Simulation summary

DFT-r2SCAN gives Cd2Re2O7 [Fd-3m] an E$_{coh}$ of 4.92 eV atom⁻¹.